Computed values

LDA predicts that HfMoSiC3 (P3m1) (remark: doubtful: it includes the strain energy of another functional's geometry) has a formation energy from the elements of 0.13 eV per atom. LDA gives TiPbC2 (P3m1) (on the lattice of GePbC2) a density of states N(E) averaged over approximately EF ± 0.4 eV of 0.263 states/eV per atom. HSE06 gives Fe2Te3O12 (P21/c) (remark: not the ground state) a volume of 15.6 Å³ per atom. DD-r²SCANH predicts that C5N4 (R3c) (at 2 GPa) has a calculated band-gap energy of 9.22 eV. PBEsol+DMFT gives YCr4Cu3O12 (Im-3) a max. long-lived d moment (PM state) of 2.238 μB and a maximum equal-time d-shell moment of 2.602 μB. PBEsol gives RhCuZn4 (C2/m) (remark: without LO-TO splitting) a top zone-centre optical mode of 224 cm^-1. SCAN+rVV10 gives C42H24N16Te2 (P-1) a volume of 11.6 Å³ per atom. SevenNet-0 (machine-learned potential) gives SiC2N4 (Pn-3m) (+3.6% biaxial strain in the (111) plane) an E_strain of -7.538 meV atom⁻¹ and a direction-averaged in-plane stress σip (positive for tension) of 1.597 GPa.